Computed values

formula  case  method  remark  quadrupole coupling eQVzz/h of ⁹⁹Tc [MHz]
cubic diamond (carbon)  point defect Tc_C, charge 0, spin 1/2, about D2d symmetry, nucleus: Tc with 12 C at 1.83 to 2.59 Å, part of the defect and with the most spin  DD-PBE0 on HSE06 geometries  not checked against measurements  -44.7
rutile (titanium dioxide)  point defect Tc_Ti, charge +2, spin 1/2, about C2 symmetry, nucleus: Tc with 6 O at 1.74 to 2.12 Å, part of the defect and with the most spin  DD-PBE0 on HSE06 geometries  not checked against measurements  -60.7